First-principles data

When CaFeIn₄ [No. 51] is calculated with DFT-r2SCAN, the states at the Fermi level per eV per atom of its element (Ca 3d) is 0.19, the states at the Fermi level per eV per atom of its element (Fe 3d) is 0.72, the states at the Fermi level per eV per atom of its element (In 5s) is 0.046 and the states at the Fermi level per eV per atom of its element (In 5p) is 0.16.
When GdPuO₄ [No. 141] is calculated with r2SCAN+U, the mean Bader charge (Gd) is 2.19 e, the mean Bader charge (Pu) is 2.64 e and the mean Bader charge (O) is -1.21 e.
We ran DFT-r2SCAN on Hf₂ZrCo₂Pd₂As₄ [No. 6] and found that its mean Bader basin volume (Hf) is 13.8 Å³, its mean Bader basin volume (Zr) is 13.5 Å³, its mean Bader basin volume (Co) is 12.6 Å³, its mean Bader basin volume (Pd) is 18.5 Å³ and its mean Bader basin volume (As) is 20.5 Å³.
We ran DFT-r2SCAN on Pb₂HfO₆ [No. 136] and found that its electron density of states mass is 0.24 m_e, its effective density of conduction states at 300 K is 2.9e+18 per cm³, its distance to the next conduction band is 1.36 eV, its hole mass is 2.0 m_e, its hole density of states mass is 1.9 m_e and its effective density of valence states at 300 K is 6.4e+19 per cm³.
When BaAlOsO6 [P312] is calculated with DFT-r2SCAN, the calculated band gap is 0.65 eV.
When Cu2AuZn [Pmm2] is calculated with DFT-r2SCAN, the plasma frequency is 8.32 eV, the rms Fermi velocity is 11.4 ×10⁵ m/s, the resistivity times mean free path is 8.30 ×10⁻¹⁶ Ω m², the lowest plasma frequency is 8.27 eV, the highest plasma frequency is 8.38 eV and the resistivity times mean free path along best axis is 7.95 ×10⁻¹⁶ Ω m².
We ran DFT-r2SCAN on Nb₂Fe₃Ge [No. 194] and found that its states at the Fermi level is 0.81 per eV per atom.
We ran DFT-r2SCAN on Mg₂Rh₅B₂As [No. 127] and found that its states at the Fermi level per eV per atom of its element (Rh 4d) is 0.55, its states at the Fermi level per eV per atom of its element (B 2p) is 0.11, its states at the Fermi level per eV per atom of its element (As 4s) is 0.15 and its states at the Fermi level per eV per atom of its element (As 4p) is 0.41.
We ran DFT-r2SCAN on Y₃Co₂Pd [No. 123] and found that its bulk modulus is 83 GPa.
We ran DFT-r2SCAN on BaZn5 [P6/mmm] and found that its volume is 19.7 Å³/atom.
We ran r2SCAN+rVV10 on C₁₇H₁₇BrN₂ [No. 2] and found that its volume is 9.1 Å³/atom.
When Ta5Ga2Al [I4/mcm] is calculated with DFT-r2SCAN, the permittivity at 633 nm (ε1) is 4.8 and the permittivity at 633 nm (ε2) is 21.